formula & case & theory & shortest nonbonded distance from adsorbate H to surface Pd [Å] & largest change in F-H bond length on adsorption [Å] \\
\hline
HF adsorbed on bare Pd(111) & coverage 0.95 per nm², intact & r2SCAN+rVV10 & 2.51 & 0.019 \\